Simulation summary

crystal; case; method; remark; hafnium 4f7/2 core-electron binding energy shift (ΔCEBE) from the same level in the substrate [eV]
amorphous HfO2 with 6.7 OH per nm²; "surface Hf atom (bonded to 6 O, and to N of the adsorbate; 3.3 Å below the adsorbate-free surface's top heavy atom) beside intact adsorbed N2H4, coverage 0.84 per nm²"; PBEsol ΔSCF on r2SCAN+rVV10 geometries; "its lab check passed, but had no case like this; one small patch, and a learned potential made the glass; less sure for a transition metal in a compound"; 0.25